Compound; Symmetry; Case; Method; Strain-induced change in total energy [meV per atom]; Stress along the uniaxial loading direction (positive for tension) [GPa]
Sb2Se2Te; R3m; -3% uniaxial strain along [0001], other dimensions held; LDA; 5.001; -2.100